Computed values

Crystal & Space group & Case & Method & Result & measured \\
\hline
Ca2SnO4 & Pbam, No. 55 & - & HSE06 & calculated least direct gap 4.57 eV & band gap 5.05 eV \\
Co6Al5Si & Cmmm, No. 65 & - & time-dependent r²SCAN & main peak of electron energy loss by TDDFT 21.8 eV & - \\
Sn2TeS & Pmn21 & temperature: 900, bands: hse06, carriers: holes, doping: 19 & strained cells' stresses (r²SCAN) & longitudinal modulus, as AMSET was given it 41 GPa & - \\
4H-SiC & - & - & r2SCAN & lattice thermal conductivity in its best direction at 300 K by the Boltzmann equation in r2SCAN 429.51 W/(m K) & - \\
LuYAl6 & P4/mmm, No. 123 & - & r2SCAN & magnetic moment 0.0 μB per atom & - \\
InNb2O6(100) surface & P42/mnm, No. 136 & - & r2SCAN & surface energy 0.6 J/m² & - \\
Po5Te4I & I4/mmm & start: r²SCAN & G0W0@r²SCAN & lifetime of electrons at 2 eV by G0W0 5.0 fs; inelastic mean free path of electrons at 2 eV by G0W0 3.5 nm; lifetime of holes at 2 eV by G0W0 5.9 fs; inelastic mean free path of holes at 2 eV by G0W0 3.3 nm; inelastic mean free path of electrons at 5 eV by G0W0 4.3 nm & - \\
MgTlSb & P4/nmm, No. 129 & - & HSE06 & calculated band gap 0.5 eV & - \\
CuBe3Al2 & P63/mmc, No. 194 & - & r2SCAN & phonon-limited resistivity at 300 K 13 μΩ cm & - \\
Rb6Ba2Pd & P-3m1, No. 164 & - & r²SCAN+rVV10 & density 2.28 g/cm³; energy above competing phases 22 meV/atom; cohesive energy 1.66 eV/atom; states at Fermi level 0.72 per eV per atom & - \\
Nd2Zr3O9 & P-1, No. 2 & - & HSEsol & formation energy -3.6 eV per atom & - \\
Al2Ge2S7 & Pmn21, No. 31 & - & r²SCAN with the gap of HSE06, with independent particles & film's extinction coefficient k at 193 nm 1.07; film's refractive index n at 193 nm 2.80 & - \\